Computed values

PBEsol ΔSCF on HSE06 geometries run on Al2O3 on As-terminated In0.5Ga0.5As(001), mean line of the regular O atoms inside the amorphous Al2O3 in a stack (remark: one small model of the interface; the alloy is an ordered stand-in) finished: E_B(O 1s) vs. In0.5Ga0.5As VBM, calibrated on one measured line = 532.46 eV
rev-vdW-DF2 run on SiH2Cl2* on Si-terminated NiSi2(111) finished: ΔZPE of adsorption = 0.02 eV, q_Bader(ads) = -0.04 e, adsorbate-induced work function change, one adsorbate per 1.15 nm² = -0.20 eV, highest harmonic vibrational frequency of the adsorbate = 2212 cm⁻¹
scalar-relativistic r²SCAN run on isolated neutral Se–Au atom pair, lowest electronic state found, head-on collision, by centre-of-mass energy (remark: not checked against measurements) finished: distance of closest approach at 1 eV = 1.825 Å, distance of closest approach at 3 eV = 1.751 Å, distance of closest approach at 10 eV = 1.605 Å, distance of closest approach at 30 eV = 1.410 Å, distance of closest approach at 100 eV = 1.163 Å, distance of closest approach at 300 eV = 0.934 Å
r2SCAN run on wurtzite-structure Al0.67Sc0.33N with 18.8% cation-site occupancy by germanium and 6.25% charge-compensating metal-site vacancies, stress-free, one quasi-random Al20Sc16Ge9N48 cell, uniform polarization reversal through the layered hexagonal structure (remark: the same calculation in r2SCAN+rVV10 missed its lab check; real films switch at far lower fields) finished: intrinsic coercive field from the maximum slope of the switching path, forward = 16.6 MV/cm, theoretical intrinsic coercivity from the steepest slope of the polarization-reversal path, backward = 19.0 MV/cm
RPBE//rev-vdW-DF2 run on MoOCl2* on Si-terminated Mo5Si3(110) (remark: the same calculation in rev-vdW-DF2 missed its lab check on binding energies) finished: adsorption free energy in the harmonic approximation at 200 °C and 10 Pa = -0.69 eV, adsorption free energy in the harmonic approximation at 300 °C and 10 Pa = -0.37 eV, adsorption free energy in the harmonic approximation at 400 °C and 10 Pa = -0.06 eV
r²SCAN+rVV10//rev-vdW-DF2 run on Ru(CO)5* on Al-terminated RuAl(100) (remark: the same calculation in rev-vdW-DF2 missed its lab check on binding energies) finished: adsorption free energy in the harmonic approximation at 200 °C and 10 Pa = -0.78 eV, adsorption free energy in the harmonic approximation at 300 °C and 10 Pa = -0.46 eV, adsorption free energy in the harmonic approximation at 400 °C and 10 Pa = -0.14 eV
r2SCAN run on HfO2, tetragonal, S.G. P42/nmc, clamped to the polar phase's (011) plane at -3% biaxial strain, in its own lowest orientation (remark: the same calculation in r2SCAN+rVV10 missed its lab check; the tetragonal cell is distorted, and is tetragonal only on average) finished: mean static dielectric constant at fixed strain = 18.0, clamped static out-of-plane κ for a fourfold axis about 45° to the film normal = 13.8, smallest principal value of ε_r^S (static) = 13.0, intermediate principal value of the clamped static dielectric tensor = 19.4, maximum principal value of the clamped static dielectric tensor (constant strain) = 21.7
PBEsol + Landauer transport run on Σ29 (520)[001] symmetric tilt grain boundary in fcc Cu (remark: the same calculation in r2SCAN missed its lab check) finished: resistance–area product (RA) = 0.147 fΩ m², mean reflection coefficient for electrons = 14.4 %, Landauer conductance per unit cross-sectional area = 0.9861 ×10¹⁵ S/m²